At the PBEsol+SOC level, the (010) surface of CoCu2Al4 [Cm] (4.1 Å film) shows a net spin moment of 0.14 μ_B/atom.